At the DFT-LDA level, HfSnS<sub>2</sub>Se<sub>2</sub> (Cm) shows an electronic density of states near the Fermi level (within about 0.2 eV) of 0.239 states/eV per atom. According to DFT (PBE), NaMnP(1 0 0) surface (P4/nmm) (film thickness 9.3 Å) has an electronic density of states near the Fermi level (within about 0.2 eV) of 0.516 states/eV per atom, a spin polarization near E<sub>F</sub> of -38.48 % and a maximum site-projected spin moment of 2.550 μ_B. At the DFT-LDA level, the (101) surface of Y2BiO2 (I4/mmm) (7.4 Å film) shows an electronic density of states near the Fermi level (within about 0.2 eV) of 0.231 states/eV per atom. At the r2SCAN+D3(BJ) level, a two-dimensional (2D) nanosheet of NbWS<sub>2</sub>Te<sub>2</sub> (Cm) (thickness 1 layer) shows an electronic density of states near the Fermi level (within about 0.2 eV) of 0.586 states/eV per atom.